| compound | space group | system | method | result |
|---|---|---|---|---|
| rhombohedral LaRhZn2 | R-3m | spin polarisation off | DFT-r2SCAN | density 8.26 g/cm³; cohesive energy 3.59 eV/atom; states at Fermi level 0.56 per eV per atom |
| monoclinic FeMn3Pt5Zr | Pm | - | DFT-r2SCAN | net moment 0.00 μB per atom |
| trigonal AlIMoO7 | P3 | - | r2SCAN+D4 | volume 15.3 Å³ per atom |
| hexagonal Mn6P2Sn4Zr | P6/mmm | - | DFT-r2SCAN | density 6.79 g/cm³; energy above competing phases 208 meV/atom; cohesive energy 3.66 eV/atom; states at Fermi level 0.44 per eV per atom |
| HgHfS2 | R-3m | - | DFT-HSE06 | theoretical band gap 0.49 eV |
| monoclinic F5FeSn | P2_1 | - | DFT-PBE | volume 17.7 Å³ per atom |
| monoclinic Ga3V | C2/m | - | DFT-r2SCAN | volume 15.1 Å³ per atom |
| tetragonal AsBiFr2Sr2 | P4mm | - | r2SCAN+rVV10 | net moment 0.00 μB per atom |